Calculated properties

| compound | symmetry | case | functional | remark | result |
|---|---|---|---|---|---|
| MoOCl3 adsorbed on Mo(110) precovered with 3.6 C2H5 per nm² | - | 1.12 nm² cell | r2SCAN+rVV10//rev-vdW-DF2 | the same calculation in rev-vdW-DF2 missed its lab check on clean surfaces; it may split as it lands; an adsorbed state may be short-lived | adsorption energy difference from the bare surface (positive if weaker) 1.02 eV |
| magnesium aluminium oxide spinel | - | Ir substituting for Mg (IrMg) | HSE06 | - | nearest-neighbor Ir-O distance (charge state +3) 1.83 Å; Δr(Ir) from the lattice site, q = +3 0.09 Å; nearest-neighbor Ir-O distance (charge state +2) 1.91 Å; Δr(Ir) from the lattice site, q = +2 0.17 Å; nearest-neighbor Ir-O distance (charge state +1) 1.94 Å; Δr(Ir) from the lattice site, q = +1 0.17 Å |
| amorphous indium-gallium oxide (1:1 In:Ga) | - | In atom (bonded to 6 O; 2.73 Å from the defect) at an O vacancy holding one H (charge -1; as H on metal; the missing O was bonded to 3 In and 1 Ga; nearest metals Ga at 1.7 Å, In at 2.0 Å, In at 2.4 Å, In at 2.7 Å and In at 2.9 Å) | LAK on r2SCAN geometries | such values missed their lab check, which had only other elements; a learned potential made the glass; the structure isn't a minimum in HSE06; it may ionize in a larger cell; metals trap two of the electrons, and in HSE06 such forms are almost never as stable as charge +1 | ¹¹⁵In NQCC (C_Q) -196 MHz |
| amorphous indium-zinc oxide (1:2 In:Zn) | - | Zn atom (bonded to 3 O; to 4 O without the defect; 2.43 Å from the defect) at an O vacancy holding one H (charge +1; as H on metal; the missing O was bonded to 5 Zn; nearest metals Zn at 1.9 Å, Zn at 2.0 Å, Zn at 2.1 Å, Zn at 2.4 Å and Zn at 2.5 Å) | LAK on r2SCAN geometries | such values missed their lab check; a learned potential made the glass | zinc-67 quadrupolar coupling C_Q 52.4 MHz |
| bare (010) face of beta-Ga2O3 | - | surface Ga atom (bonded to 5 O; 1.7 Å below the adsorbate-free surface's top heavy atom) beside reacted TaCl5 (split into Cl4Ta (on Ga and O) and Cl (on Ga)), coverage = 0.73/nm2 | r2SCAN+rVV10 | the surface is metastable, as it has a lower form; other products may be lower | min. Ga-O bond distance 1.87 Å; distance from Ga to its farthest bonded O neighbor 2.04 Å |
| near-interfacial V_O with a neighboring 2 O → 2 N substitution in the a-SiO2/a-InGaZnO4 stack (model 2) | - | in the amorphous InGaZnO4, 1.3 Å away from interface 2 | HSE06 | one site in one model; the defect moves or rebonds away from this site | largest Hirshfeld atomic magnetic moment, on N, in charge state +3 0.54 Bohr magnetons |
| rock-salt MgO with 2 Sc for Mg and 2 N for O in 16 formula units | - | lowest arrangement found, stress-free, space group Fmmm, pseudocubic axes a ≤ b ≤ c | LDA | the same calculation in PBEsol on the r2SCAN+rVV10 structure missed its lab check | optical dielectric constant along the a axis 3.52; high-frequency dielectric constant along b 3.71; high-frequency dielectric constant along c 3.71 |
| a 5-layer stack of H-MoTe2 in AbA CaC AbA CaC AbA stacking | - | sites lettered from the bottom, anions in capitals | rev-vdW-DF2 | not checked against measurements; sensitive to the choice of valence shells | interlayer binding energy per interface 22.81 meV Å⁻² |
| gaseous TaCl4(NiPr2)⁻ | - | doublet, anion of: tetrachloro(diisopropylamido)tantalum | ωB97X-D3(BJ) | - | shortest centre–ligand Ta–Cl bond distance 2.356 Å; longest center-to-ligand Ta–Cl distance 2.445 Å; Ta-N internuclear distance 1.934 Å; smallest chlorine–tantalum–chlorine angle 87 degrees; max. bond angle Cl-Ta-Cl 172 degrees; smallest ∠(Cl–Ta–N) 94 degrees |
| reaction AlH3(N(CH3)3)* → AlH2(N(CH3)3)* + H* on Al/Cu-terminated θ-CuAl2(101) | - | - | rev-vdW-DF2 | this method missed its lab check; a bond is so stretched that an adsorbate may be little more than its pieces; the path may not begin at the reactant's pose; it probably has a faster way to split | activation barrier relative to the adsorbed reactant 0.22 eV |
| SiH3CH3(ads) → CH3(ads) + SiH3(ads) on Mo3Si(110) (Si termination, I precoverage 5.9 nm⁻²) | - | simulation cell of 1.35 nm² in the surface plane | harmonic transition-state theory on rev-vdW-DF2 | this method missed its lab check on clean surfaces' barriers; an adsorbed state may be short-lived; the layer rearranges into a higher form than its reference, and a lower one may exist | log10 kb (s⁻¹ per site, unit coverages) at 300 °C 10.3 |
| 3C-carborundum | - | Al-B pair (AlSi–BSi), most favourable atomic arrangement for each defect charge | HSE06 | not checked against measurements | defect relaxation volume for q = 0 -1.3 Å3; biaxial strain coefficient of the defect formation energy ((001) plane, tensile positive), lowest value over all orientations, charge state 0 2 meV/%; (dE_f/dε_∥)_max over orientations, (001) biaxial strain, tension positive, q = 0 70 meV/%; strain sensitivity of the defect formation energy under [110] uniaxial tensile stress, signed minimum over orientations (q = 0) -7 meV/%; strain sensitivity of the defect formation energy under [110] uniaxial tensile stress, signed maximum over orientations (q = 0) 65 meV/% |
| reaction SiH2I2* → SiHI2* + H* on Si-terminated MnP-type RhSi(011) (axes b < a < c) precovered with 4.4 CH2CHCH2 per nm² | - | simulation cell of 1.58 nm² in the surface plane | RPBE//rev-vdW-DF2 | the layer rearranges into a higher form than its reference, and a lower one may exist; the barrier may be too low, as DFT didn't follow the whole path | activation energy of the reverse reaction from the separately adsorbed products 1.82 eV |
| RuO2/o-Hf0.5Zr0.5O2/RuO2 stack in short circuit ((001)-oriented Pca2_1 film, O-terminated (100) electrodes) | - | 8 cation planes thick, ordered alloy, rutile RuO2 strained to fit the film, abrupt single-domain model, polarization counted from cubic fluorite, with 1/2 O added and 1/2 H added for each outermost cation at its top interface, polarized toward the top interface, planes counted from the interface that the polarization points away from | r2SCAN+rVV10 | not checked against measurements | out-of-plane polar cation–anion displacement δz in cation plane 8 0.35 Å |
| bare AlN(10-10) | - | C atom (in C12H10Co2O6; bonded to O and Co, and to N of the surface; one of 2 alike) of reacted dicobalt hexacarbonyl tert-butylacetylene (rearranged), coverage 0.59 per nm² | HSE06 ΔSCF on r2SCAN+rVV10 geometries | its lab check passed, but had no case like this; other products may be lower; less sure, as electrons probably drifted into a level that the hole pulls down | EB(C 1s) (adsorbate-free surface E_vac = 0, calibrated to one experimental line) 292.42 eV |
| unmodified NiAl (110) surface | - | ordered monolayer of the alkyne C14H26 (R-C≡CH → RCC* + ½ H2, R = dodecyl) | r2SCAN+rVV10 on rev-vdW-DF2 geometries | not checked against measurements; a small difference, which magnifies errors | differential reaction energy per molecule from 3.46 to 4.33 molecules/nm² (negative = favorable) -3.0 eV |
| a-InGaZnO4 slab with a surface OH concentration of 6.9 per nm² | - | reaction O-H* + Sn(OMe)4 → O-Sn(OMe)3* + MeOH (first ligand exchange), periodic cell with a 1.16 nm² cross section | r2SCAN+rVV10 | one patch of a glass that a learned potential made; charges from the smooth valence density | Bader partial charge q of the Sn reaction center in the transition state 2.54 e |
| gaseous Mo(NCMe)2 | - | name: bis(acetonitrile)molybdenum | ωB97M-V//ωB97X-D3(BJ) | the singlet is spin-contaminated, so the true gap is probably about twice this | E(singlet) − E(triplet) 0.33 eV |
| hydroxylated monoclinic HfO2(-111), with 2.3 terminal OH and 2.3 bridging OH per nm² | - | ordered monolayer of the aminosilane C10H17NSi (O-H* + R-SiMe2(NMe2) → O-SiMe2R* + HNMe2, R = phenyl), 2.29 molecules per nm², 1 per cell | rev-vdW-DF2 | this kind of calculation missed its lab check; such changes were mostly too negative | ΔΦ (vacuum level shift, no band bending) -0.18 eV |
| gaseous Ru(vtms)(CO)3 | - | name: tricarbonyl(vinyltrimethylsilane)ruthenium | G0W0@ωB97X-D3(BJ)//ωB97X-D3(BJ) | not checked against measurements | binding energy of occupied level 1, counted from the highest, with levels of like energy grouped 7.7 eV; binding energy of occupied level 2, counted from the highest, with levels of like energy grouped 8.5 eV; binding energy of occupied level 3, counted from the highest, with levels of like energy grouped 9.3 eV; binding energy of occupied level 4, counted from the highest, with levels of like energy grouped 9.6 eV; binding energy of occupied level 5, counted from the highest, with levels of like energy grouped 10.3 eV; binding energy of occupied level 6, counted from the highest, with levels of like energy grouped 10.9 eV |
| Nb4N3 | I4/mmm, #139 | vanadium diffusing by the vacancy mechanism, substitutional on the Nb site, paired with V_Nb | RPBE on r2SCAN geometries | not checked against measurements; activation energies built on it missed their lab check | migration barrier within the (001) plane 3.03 eV; upper bound on the barrier to 3D long-range migration, Em 3.80 eV; highest saddle-point energy for solute jumps, relative to the most stable solute–vacancy pair 2.69 eV |
| Pt on Si's site with added H near the interface of SiO2 on Si0.75Ge0.25(001) strained to Si | - | 3.4 Å from interface 1 on the Si0.75Ge0.25 side | HSE06 | one site in one model; not checked against measurements | binding energy of H relative to a free H atom (positive if bound), charge state +1 before and after binding 2.49 eV; binding energy of H relative to a free H atom (positive if bound), charge state 0 before and after binding 2.27 eV; binding energy of H relative to a free H atom (positive if bound), charge state -1 before and after binding 2.63 eV; binding energy of H relative to a free H atom (positive if bound), charge state -2 before and after binding 2.54 eV; binding energy (BE) relative to gas-phase atomic H (EF − E_VBM = 0 in Si0.75Ge0.25, positive means bound) 2.27 eV; E_bind(H) (isolated-atom reference, exothermic positive, EF at midgap of Si0.75Ge0.25) 2.51 eV |
| α-cristobalite SiO2(101) surface with 4.9 single silanol groups per nm² | - | band of the antisymmetric deformation of CH3 bonded to Si (4 modes per cell) at the reacting site after the step O-H* + SiMe3(NC4H8) → O-SiMe2(NC4H8)* + CH4, lateral cell size 1.6 nm² | rev-vdW-DF2 | not checked against measurements; the product may have lower forms | surface-normal component of the infrared intensity per cell 5.8 km/mol |
| bixbyite indium sesquioxide | Ia-3, #206 | Si-vacancy pair (SiIn–VIn), C1 geometry, q = -2 | HSE06 at r2SCAN's lattice | - | average distance between the defect Si atom and 4 neighboring O atoms 1.662 Å |
| SiBrI3* → SiI3* + Br* on Si-terminated HfSi(210) (b < c < a) | - | - | rev-vdW-DF2 | it probably has a faster way to split; a reactant or product has no intact minimum | Br-Si separation at the saddle point for the dissociating bond 2.92 Å; absolute value of the transition-state imaginary frequency, frozen slab 11 cm^-1; net adsorbate charge at the transition state from Bader analysis -1.43 e |
| Si(100)-(2×1):Br with Br–Si–Si–Br dimers | - | surface Si atom (bonded to 3 Si, and to C of the adsorbate; 2.0 Å below the adsorbate-free surface's top heavy atom) beside reacted GaMe3 (split into C2H6BrGa (with Br from the slab, with no bond to the surface) and CH3 (on Si)), coverage = 0.85/nm2 | PBEsol ΔSCF on r2SCAN+rVV10 geometries | its lab check passed, but had no case like this; other products may be lower | EB(Si 2p3/2) (adsorbate-free surface E_vac = 0, calibrated to one experimental line) 104.90 eV; Si 2p3/2 chemical shift referenced to the substrate's own Si 2p3/2 line 0.14 eV |
| gallium monoarsenide | F-43m, #216 | O substituting for As at the Ga-core vacancy-type Frank partial dislocation, Burgers vector b = 1/3⟨111⟩, dislocation line ∥ ⟨110⟩, stacking fault plane (111), most stable core found, defect spacing along the line 16.0 Å | r²SCAN | not checked against measurements; includes the potential of a charged line, which depends on the cell | +1/-1 charge-state transition energy at the dislocation core, referenced to the bulk valence band edge 0.48 eV |
| trigonal lithium metaniobate | - | interstitial Au atom (Au_i) | r²SCAN | the guest may have taken a host atom's site | Bader charge of the Au atom in charge state +5 1.72 e; Bader charge of the Au atom in charge state +3 1.22 e; Bader charge of the Au atom in charge state +1 0.54 e |
| CH3CH2CH2N(CH3)CH3* on NiSi(010) (Ni/Si termination, cell with b < a < c) | - | - | rev-vdW-DF2 | this method missed its lab check | surface binding energy of the adsorbate, Eb (negative if bound) -1.28 eV; reaction energy to form it from the gases CH4, NH3 and H2 2.56 eV |
| Si–O bond cleavage in the low-k organosilicate cluster model Si(CH3)(OH)2–OSi(OH)3 by HF2⁻ with NH4⁺ in aqueous solution | - | extra explicit H2O: 3, etchant: 1 mol/L, preassociated, mechanism: associative, path: alternative to lowest found | LC-ωPBE-D3(BJ)/SMD//B3LYP-D4 | this method missed its lab check | ΔG‡ at 25 °C (maximum rise in G from the reactants or any prior minimum) 60.6 kJ mol⁻¹ |
| bilayer of H-MoSeTe (Se-Mo-Te from the bottom) sliding from AbA BcB to AbA CaC stacking | - | bottom-up stacking notation, uppercase anions | rev-vdW-DF2 | not checked against measurements | cell parameter a (kept at the isolated-layer value) 3.409 Å; Δ(V_vac,top − V_vac,bottom) 114.1 mV; switchable 2D polarisation (half the magnitude of the change in vertical dipole per unit area) 0.505 pC/m |
| adsorbate-free Ta(110) | - | surface Ta atom (bonded to 10 Ta, and to Cl and Si of the adsorbate; 0.1 Å above the adsorbate-free surface's top heavy atom; Ta-Ta 2.81 to 3.39 Å, Ta-adsorbate Cl 2.60 Å, Ta-adsorbate Si 2.82 Å) beside reacted SiHCl3 (split into ClSi (on Ta), H (on Ta) and 2 × Cl (on Ta)), coverage = 0.81/nm2 | RPBE ΔSCF on r2SCAN+rVV10 geometries | its lab check passed, but had no case like this; other products may be lower | binding energy of the Ta 4f7/2 photoemission line (zero at the Fermi level, calibrated using one measured line) 22.20 eV; Ta 4f7/2 chemical shift referenced to the substrate's own Ta 4f7/2 line 0.64 eV |